First-principles data

Crystal & Space group & System & Functional & Calculated band-gap energy [eV] \\
\hline
IrRhZnAl & F-43m & (110) surface, 4.2 Å film & r2SCAN+SOC & 0.00 \\
tetragonal CaZrV$_2$O$_8$ & I-4m2, tetragonal & (100) facet, 10.5 Å thick & r2SCAN+D3(BJ)-ATM & 2.85 \\
monoclinic BaGaSnSb$_3$ & P2$_1$/m, monoclinic & - & r2SCAN & 0.00 \\
La4SbSe2S & Imma & (110) surface, 12.2 Å film & PBEsol & 0.00 \\
Zr3NO & R-3 & (0001) surface, 5.2 Å film & PBEsol & 0.00 \\
W2CoNi & C2/m & (010) surface, 4.2 Å film & PBEsol+DMFT & 0.00 \\
rhombohedral Zr$_3$NbC$_2$N$_2$ & R-3m, rhombohedral & (11-20) facet, 8.1 Å thick & HSE06 & 0.00 \\
tetragonal Rh$_2$Pt & I4/mmm, tetragonal & (100) facet, 6.8 Å thick & r2SCAN & 0.00 \\
hexagonal MgYbGa$_4$ & P-6m2, hexagonal & (11-20) facet, 10.9 Å thick & HSE06 & 0.00 \\
orthorhombic Sr$_2$PdAuIn$_4$ & Amm2, orthorhombic & (010) facet, 11.4 Å thick & HSEsol & 0.00 \\
tetragonal ordered Zr$_{0.8}$Ti$_{0.2}$N & I4/m, tetragonal & (110) facet, 15.1 Å thick & HSE06 & 0.00 \\
tetragonal ordered Ta$_3$W$_{0.5}$Mo$_{0.5}$ & I4/mmm, tetragonal & - & HISS & 0.00 \\